Computed values

Task: estimate the MS2 result for CdCu2S3SiTe (space group Cm, no. 8).
Answer: calculated E_gap 0.9 eV

Q: What does HSE06 give for At6K2Te (space group I4/m, no. 87)?
A: The calculated E_gap is 1.7 eV.

Q: What does HSE12s give for ScV2 (space group P6/mmm)?
A: The calculated E_gap is 0.0 eV.

Task: estimate the r2SCAN result for AgCu8 intermetallic (space group P-31m, no. 162) (-0.5% [1-100] uniaxial strain).
Answer: calculated E_gap 0.0 eV